- LaAu2GaAl (P4/nmm): r2SCAN DOS at the Fermi level (SOC included) 0.51 per eV per atom
- HoIrIn (P$\bar{6}$2m): r2SCAN DOS at the Fermi level (SOC included) 0.60 per eV per atom